Compound & Symmetry & Method & Result \\
\hline
FeRu4Ir7 & P-1, #2 & r2SCAN & magnitude of the spin contribution to the iron magnetic moment in the presence of SOC 3.14 μB \\
NpHIBr & R3m, #160 & r2SCAN+rVV10 & magnitude of the spin contribution to the neptunium magnetic moment in the presence of SOC 3.24 μB \\
Am4S7 & P-42m, #111 & r2SCAN & magnitude of the spin contribution to the americium magnetic moment in the presence of SOC 5.73 μB; magnitude of the spin contribution to the sulfur magnetic moment in the presence of SOC 0.15 μB; total spin moment (SOC included) 23.38 μB per formula unit \\
RbTl2PuCl8 & P2/m, #10 & r2SCAN+rVV10 & magnitude of the spin contribution to the plutonium magnetic moment in the presence of SOC 3.63 μB \\
Mn2PdTe6 & P-31m, #162 & r2SCAN+rVV10 & magnitude of the spin contribution to the manganese magnetic moment in the presence of SOC 3.66 μB; total spin moment (SOC included) 6.34 μB per formula unit \\
Cs2KPu3O12 & R-3m, #166 & r2SCAN+U & magnitude of the spin contribution to the plutonium magnetic moment in the presence of SOC 1.00 μB; total spin moment (SOC included) 0.97 μB per formula unit \\
KRhU2S4 & Cmcm & r2SCAN & magnitude of the spin contribution to the rhodium magnetic moment in the presence of SOC 0.13 μB; magnitude of the spin contribution to the uranium magnetic moment in the presence of SOC 1.99 μB; total spin moment (SOC included) 4.40 μB per formula unit \\
CaCePt4 & F-43m, #216 & r2SCAN & magnitude of the spin contribution to the cerium magnetic moment in the presence of SOC 0.88 μB \\
Co3Ir & P-6m2, #187 & r2SCAN & magnitude of the spin contribution to the cobalt magnetic moment in the presence of SOC 2.01 μB; magnitude of the spin contribution to the iridium magnetic moment in the presence of SOC 0.44 μB; total spin moment (SOC included) 6.02 μB per formula unit \\
BaPu2Cl8 & P-1, #2 & r2SCAN+rVV10 & magnitude of the spin contribution to the plutonium magnetic moment in the presence of SOC 4.58 μB; total spin moment (SOC included) 9.70 μB per formula unit \\
TlTiSnCl6 & C2/c & r2SCAN+U+rVV10 & magnitude of the spin contribution to the titanium magnetic moment in the presence of SOC 0.83 μB; total spin moment (SOC included) 1.00 μB per formula unit \\
NbMnCoPt & Pmmm, #47 & r2SCAN & magnitude of the spin contribution to the niobium magnetic moment in the presence of SOC 0.73 μB; magnitude of the spin contribution to the manganese magnetic moment in the presence of SOC 3.14 μB; magnitude of the spin contribution to the cobalt magnetic moment in the presence of SOC 0.93 μB; total spin moment (SOC included) 2.90 μB per formula unit \\
CaEuAu2Ge2 & Imm2, #44 & r2SCAN & magnitude of the spin contribution to the europium magnetic moment in the presence of SOC 6.78 μB; total spin moment (SOC included) 7.13 μB per formula unit \\
Ca2NiAtO6 & P2_1/c, #14 & r2SCAN+U & magnitude of the spin contribution to the nickel magnetic moment in the presence of SOC 1.59 μB; total spin moment (SOC included) 1.00 μB per formula unit \\
GdIrBN & P4/nmm, #129 & r2SCAN & magnitude of the spin contribution to the gadolinium magnetic moment in the presence of SOC 6.85 μB \\
Li2TlCrF8 & Cmmm, #65 & r2SCAN+U & magnitude of the spin contribution to the chromium magnetic moment in the presence of SOC 2.39 μB; total spin moment (SOC included) 3.00 μB per formula unit \\
NaNp2F7 & C2/m, #12 & r2SCAN & magnitude of the spin contribution to the neptunium magnetic moment in the presence of SOC 3.25 μB \\
FeNiPt & Amm2, #38 & r2SCAN & magnitude of the spin contribution to the iron magnetic moment in the presence of SOC 3.25 μB; magnitude of the spin contribution to the nickel magnetic moment in the presence of SOC 0.83 μB; magnitude of the spin contribution to the platinum magnetic moment in the presence of SOC 0.40 μB; total spin moment (SOC included) 4.28 μB per formula unit \\
SrInPuO6 & P-31c, #163 & r2SCAN & magnitude of the spin contribution to the plutonium magnetic moment in the presence of SOC 1.10 μB; total spin moment (SOC included) 0.97 μB per formula unit \\
LiCm(CO3)2 & C2/c & r2SCAN & absolute local spin moment on curium including SOC 6.37 μB; total spin moment (SOC included) 6.84 μB per formula unit \\
CeAm2P3 & Immm & r2SCAN+rVV10 & magnitude of the spin contribution to the cerium magnetic moment in the presence of SOC 0.41 μB; magnitude of the spin contribution to the americium magnetic moment in the presence of SOC 5.79 μB; magnitude of the spin contribution to the phosphorus magnetic moment in the presence of SOC 0.14 μB; total spin moment (SOC included) 12.61 μB per formula unit \\
Rb2UGeTe4 & P2/m, #10 & r2SCAN+rVV10 & magnitude of the spin contribution to the uranium magnetic moment in the presence of SOC 2.02 μB \\
Ba4BiTe3 & Pm-3m, #221 & r2SCAN+rVV10 & magnitude of the spin contribution to the bismuth magnetic moment in the presence of SOC 0.16 μB; total spin moment (SOC included) 0.37 μB per formula unit \\
K3Bi3PuS8 & R-3m & r2SCAN+rVV10 & magnitude of the spin contribution to the plutonium magnetic moment in the presence of SOC 3.82 μB \\
Na3Ac2NpTe6 & C2/m & r2SCAN+rVV10 & magnitude of the spin contribution to the neptunium magnetic moment in the presence of SOC 3.72 μB \\
Cs2VTe3 & Cmcm, #63 & r2SCAN+rVV10 & magnitude of the spin contribution to the vanadium magnetic moment in the presence of SOC 1.39 μB \\
RbU2Se5 & Immm, #71 & r2SCAN+rVV10 & magnitude of the spin contribution to the uranium magnetic moment in the presence of SOC 1.58 μB \\
BaSnRuO6 & P-31c, #163 & r2SCAN & magnitude of the spin contribution to the ruthenium magnetic moment in the presence of SOC 0.96 μB \\
BaAg2NpBr8 & P-1 & r2SCAN+rVV10 & magnitude of the spin contribution to the neptunium magnetic moment in the presence of SOC 2.82 μB; total spin moment (SOC included) 2.88 μB per formula unit \\
CsReBr4 & Pbca, #61 & r2SCAN+rVV10 & magnitude of the spin contribution to the rhenium magnetic moment in the presence of SOC 0.65 μB \\
Co2Mn3Sn(PO4)6 & P1, #1 & r2SCAN+U & magnitude of the spin contribution to the cobalt magnetic moment in the presence of SOC 2.64 μB; total spin moment (SOC included) 11.00 μB per formula unit \\
PaHSeBr & R3m, #160 & r2SCAN+rVV10 & magnitude of the spin contribution to the protactinium magnetic moment in the presence of SOC 0.68 μB; total spin moment (SOC included) 0.94 μB per formula unit \\